Q: What does HSE06 ΔSCF on r²SCAN geometries give for an O atom (of a hydroxyl; neighbours Zn at 1.86 Å (which has 3 O), Zn at 1.96 Å (5 O); H at 0.983 Å; 0.98 Å from the defect) at interstitial H (charge +1; as a hydroxyl; nearest metals Zn at 2.3 Å, Zn at 2.4 Å, Ga at 2.5 Å, Ga at 2.8 Å and In at 3.2 Å) in amorphous InGaZnO4 (cooled at 270 K/ps) (remark: a learned potential made the glass; without the cell's charged background, about 0.2 eV higher per unit of positive charge)?
A: The core-electron binding energy shift ΔCEBE of O 1s from the O mean in the defect-free film is 1.22 eV.

Task: estimate the HSE06 ΔSCF on r²SCAN geometries result for Sn on Si's site next to a vacancy of Si in alpha-quartz SiO2 (space group P3221) (charge 0, atom: O with 2 O at 1.44 to 1.48 Å, part of the defect) (remark: such values missed their lab check).
Answer: ΔE_B(O 1s) relative to the perfect crystal 3.97 eV